Simulation summary

Task: estimate the r2SCAN result for Mg₃Ca on top of amorphous HfO₂ (remark: a learned potential made the glass).
Answer: work function of the parted electrode 2.92 eV

Q: What does r2SCAN give for Pt₃Co on top of amorphous HfSiO₄ (remark: a learned potential made the glass)?
A: The work function of the parted electrode is 5.24 eV and the unrelaxed work of separation is 0.880 J/m².

Q: What does r2SCAN give for AuBi on amorphous Al2O3 (remark: a learned potential made the glass)?
A: The work function of the parted electrode is 4.12 eV and the unrelaxed work of separation is 0.269 J/m².

Task: estimate the r2SCAN result for BeHf on top of amorphous Al₂O₃ (remark: a learned potential made the glass).
Answer: work function of the parted electrode 3.68 eV and unrelaxed work of separation 3.49 J/m²

Q: What does r2SCAN give for OsPt on top of amorphous HfO₂ (remark: a learned potential made the glass)?
A: The work function of the parted electrode is 5.11 eV and the unrelaxed work of separation is 1.81 J/m².

Q: What does r2SCAN give for Sc₃Pt on top of amorphous HfO₂ (remark: a learned potential made the glass)?
A: The work function of the parted electrode is 3.13 eV and the unrelaxed work of separation is 3.91 J/m².

Task: estimate the r2SCAN result for MgY on top of amorphous HfSiO₄ (remark: a learned potential made the glass).
Answer: work function of the parted electrode 2.95 eV

Q: What does r2SCAN give for Ni on top of amorphous HfSiO₄ (remark: a learned potential made the glass)?
A: The work function of the parted electrode is 4.39 eV and the unrelaxed work of separation is 1.09 J/m².